Computed values

SrSbS2I (010) (space group P2_1/m, #11), slab thickness = 7.9 Å / PBEsol / surface energy: 0.3 J/m²
Y3Ag2Al7 (space group R-3m), Zr substituting for Y (20-fold site), 16.7% Zr / MS-PBEl / density of states within about 0.4 eV of the Fermi level: 0.338 states/eV per atom
orthorhombic perovskite scandium aluminate, As_{Al}, site fraction 1/8 / r²SCAN / calculated widest gap near the Fermi level: 2.948 eV / calculated gap between filled and empty levels: 2.948 eV
BaZn2Al5 (010) (space group Immm, #71), slab thickness = 11.0 Å / vdW-DF2 / work function: 4.2 eV
Nb3Mo3AgAl (space group R3, #146) / r²SCAN / density of states within about 0.4 eV of the Fermi level: 1.006 states/eV per atom
MnFeNi2 (11-20) (space group R3m, #160), slab thickness = 7.3 Å / HSE06 / calculated band gap: 0.0 eV
Mg6In2Ga (space group Immm) / PBEsol / formation energy: -0.1 eV per atom
Cs2NiH4 (space group I4/mmm, #139) / r²SCAN (remark: doubtful) / hole mass (harmonic mean over directions): 8.317 m_e
Mo2V2S3Se5 (space group Pm), Bi substituting for V (site 2 of 2), 1 in 4 / HISS / largest spin moment on one atom: 1.700 μB
Ti9Zn3CN2 (space group P-3m1) / PBEsol / calculated band gap: 0.0 eV
Co3Ni8 (space group C2/m, #12) / r²SCAN (remark: without LO-TO splitting) / highest zone-center phonon frequency: 286 cm⁻¹
LuY2Fe9 (space group R-3m, #166) / PBEsol / net magnetic moment: 1.2 μB per atom